Calculated properties

tetragonal SrMg5Y4 (P4/mmm), neutral magnesium monovacancy (V_{Mg}) (site 1 of 3), 40-atom cell | r2SCAN meta-GGA | average outward displacement of the defect's nearest neighbors: -0.022 Å | displacement d_max of the most displaced host atom: 0.101 Å
Li5Tl2 (R-3m), Ag substituting for Tl, 1 in 8 | r2SCAN+rVV10 (remark: doubtful: it includes the strain energy of another functional's geometry) | ΔE_sub: 0.58 eV
monoclinic KOsOBr4 (C2/m) | rVV10 | softest optical mode frequency at q = 0 (negative if unstable): 71.10 1/cm
orthorhombic K2Te3 (Pnma), bismuth-on-tellurium substitution (Bi_{Te}) (6-fold site), 1 in 24 | MS1 (remark: doubtful: it includes the strain energy of another functional's geometry) | ΔE_sub: 0.59 eV